DFT results

With r²SCAN, we obtain for an O atom (bonded to 2 In and 2 Zn at 2.07 to 2.19 Å) in amorphous InGaZnO4 generated with a cooling rate of 270 K/ps (pristine, quenched model 2) (remark: such values missed their lab check; a learned potential made the glass) an oxygen-17 quadrupolar coupling C_Q of 3.20 MHz and an electric-field-gradient (EFG) asymmetry η of 0.24.
Calculations on an O atom (bonded to 2 In, 1 Ga and 1 Zn; to 2 In and 1 Ga without the defect; 3.72 Å from the defect) at interstitial H (charge +1; as a hydroxyl; nearest metals Zn at 2.3 Å, Zn at 2.3 Å, Zn at 2.5 Å, In at 2.6 Å and In at 2.7 Å) in amorphous In-Ga-Zn oxide (In:Ga:Zn = 3:1:2) with r²SCAN (remark: such values missed their lab check; a learned potential made the glass) yield an oxygen-17 quadrupolar coupling C_Q of 3.56 MHz and an electric-field-gradient (EFG) asymmetry η of 0.60.